First-principles data

With BLYP, we obtain for ordered Ge0.5Si0.5P [#8] an electronic DOS in a window of about ±0.2 eV centered on the Fermi energy of 0.196 states/eV per atom and an avg. Fermi velocity v_F of 12.80 10⁵ m/s.
With GGA-PBEsol, we obtain for a (100) slab of titanium monoselenide (TiSe) [#62] (6.4 Å thin film) an electronic DOS in a window of about ±0.2 eV centered on the Fermi energy of 0.908 states/eV per atom.
Calculations on Ti2S3Se [Cm] with PBE+rVV10L (remark: doubtful) yield an electronic DOS in a window of about ±0.2 eV centered on the Fermi energy of 0.311 states/eV per atom.
Calculations on ordered WGe0.5Si1.5 [#38] with GGA-PBE (remark: doubtful) yield an electronic DOS in a window of about ±0.2 eV centered on the Fermi energy of 0.129 states/eV per atom.